DFT results

amorphous HfO2 surface bearing 6.7 OH groups per nm², reaction [C2H5O]* + Hf(NEtMe)4 → NEtMe* + [C2H5O]Hf(NEtMe)3 (Hf(NEtMe)4 = tetrakis(ethylmethylamido)hafnium) at a full inhibitor layer of ethanol (bound by EtOH + OH* → C2H5O* + H2O; 5.9 per nm²), 1.19 nm² supercell
functional: optB88-vdW//r2SCAN+rVV10
remark: not checked against measurements; from a constrained structure, not a true saddle; one patch of a glass that a learned potential made
transition-state energy referenced to the reactants at infinite separation: 1.69 eV

bare W(110), reaction [C6H6N]* + AlCl3 → Cl* + [C6H6N]AlCl2* at a full inhibitor layer of aniline (bound by aniline → C6H6N* + ½ H2; 2.7 per nm²), 1.48 nm² cell
functional: rev-vdW-DF2//r2SCAN+rVV10
remark: not checked against measurements
transition-state energy referenced to the reactants at infinite separation: -0.44 eV
activation barrier from the adsorbed state: 1.15 eV
final-state energy with products adsorbed, relative to reactants at infinite separation: -1.28 eV

clean Co(0001), reaction CoCp2 → C10H9Co* + H* (by C-H scission; CoCp2 = bis(cyclopentadienyl)cobalt) at a full inhibitor layer of acetic acid (bound by AcOH → C2H3O2* + ½ H2; 6.8 per nm²), 1.47 nm² supercell
functional: r2SCAN+rVV10
remark: not checked against measurements; an unconfirmed saddle; the inhibitors move aside, over an unknown barrier
transition-state energy referenced to the reactants at infinite separation: 2.34 eV
activation barrier from the adsorbed state: 2.69 eV
ΔE‡ shift of the TS level by the inhibitor (inhibited − uninhibited, best site on each): 3.34 eV

amorphous MoO3 with 4.1 OH per nm² (a model of molybdenum's native oxide), reaction [C5H4N]H* + Ru(EtCp)2 → [C5H4N]Ru(EtCp)* + EtCpH (Ru(EtCp)2 = bis(ethylcyclopentadienyl)ruthenium) at a full inhibitor layer of pyridine (bound by pyridine → C5H4N* + H*; 2.0 per nm²), less one molecule per cell,, 1.46 nm² cell
functional: r2SCAN+rVV10
remark: not checked against measurements; a structure isn't fully relaxed; from a constrained structure, not a true saddle; one patch of a glass that a learned potential made
transition-state energy referenced to the reactants at infinite separation: 2.16 eV
activation barrier from the adsorbed state: 3.14 eV